Simulation summary

formula, space group, case, method, result
L10 NiFe, P4/mmm, "(110) slab, 8.7 Å slab", DFT (PBEsol), mean distance to the closest neighbouring atom 2.438 angstrom; slab thickness d between the centres of the outermost atoms 6.959 angstrom; minimum nearest-neighbour distance 2.422 angstrom
orthorhombic Sc2InN3, Immm, -, DFT-LDA, theoretical band gap 1.02 eV